First-principles data

When CeNi₂Si₂ (I4/mmm) is calculated with HISS, the density of states N(E) averaged over approximately EF ± 0.2 eV is 0.487 states/eV per atom. We ran HSE06 on a film, in (001) orientation, of Co₃PtNi₂ (about 10 Å thick, with copper in place of the outermost cobalt) (remark: doubtful: the run may have ended in a false, metastable or unconverged electronic or spin state) and found that its density of states N(E) averaged over approximately EF ± 0.2 eV is 0.265 states/eV per atom, its spin polarization P close to the Fermi level is -0.16 % and its maximum atom-resolved spin moment is 2.155 μ_B. When Ru₃GeSi₂ (P4/mmm) is calculated with r²SCAN, the density of states N(E) averaged over approximately EF ± 0.2 eV is 0.149 states/eV per atom. When the (010) surface of Sn2SiGe2 (C2/m) (7.6 Å film) is calculated with GGA-PBEsol, the density of states N(E) averaged over approximately EF ± 0.2 eV is 0.438 states/eV per atom. We ran BEEF-vdW on a (010)-oriented surface of Cu₂I₃ (Cc) (12.3 Å thick film) and found that its density of states N(E) averaged over approximately EF ± 0.2 eV is 0.962 states/eV per atom. We ran GGA-PBEsol on a (100)-oriented surface of BaPd₂SnSb (P4/nmm) (9.3 Å thick film) and found that its density of states N(E) averaged over approximately EF ± 0.2 eV is 0.671 states/eV per atom. We ran v2-sregTM on the (0001) surface of Fr3As (P63/mmc) (22.7 Å film) and found that its density of states N(E) averaged over approximately EF ± 0.2 eV is 0.753 states/eV per atom. We ran HSE06 on a (100)-oriented surface of Hf₂RuSi₂ (P4/mbm) (18.8 Å thick film) and found that its density of states N(E) averaged over approximately EF ± 0.2 eV is 0.342 states/eV per atom. When the (100) surface of AgAl (P4/nmm) (5.7 Å film) is calculated with r²SCAN, the density of states N(E) averaged over approximately EF ± 0.2 eV is 0.363 states/eV per atom. When AuAg₃ (Cmcm) is calculated with r²SCAN, the density of states N(E) averaged over approximately EF ± 0.2 eV is 0.284 states/eV per atom. When a (11-20)-oriented surface of ordered W₀.₂₅Mo₀.₇₅Ru (P-6m2) (5.5 Å thick film) is calculated with HSE06, the density of states N(E) averaged over approximately EF ± 0.2 eV is 0.712 states/eV per atom. When a (110)-oriented surface of CaLaZnIn (F-43m) (10.7 Å thick film) is calculated with HISS (remark: doubtful), the density of states N(E) averaged over approximately EF ± 0.2 eV is 0.496 states/eV per atom.